Task: estimate the PBEsol on HSE06 geometries result for In-site Mo (Mo_{In}) in bixbyite indium oxide (Ia-3, cubic) (charge +1, spin 1, on the In site with 6 O at a mean 2.19 Å, about C2 symmetry, nucleus: In with 6 O at 2.13 to 2.28 Å, 3.85 Å from the atom with the most spin, mean of 2 alike).
Answer: indium-115 quadrupole coupling constant eQV_zz/h 182 MHz and spin density integrated over the atom's Voronoi cell 0.002 electrons